Calculated properties

r2SCAN predicts that Ta2Ir2Au (P4/mbm) has a calculated VBM–CBM gap of 0.0 eV.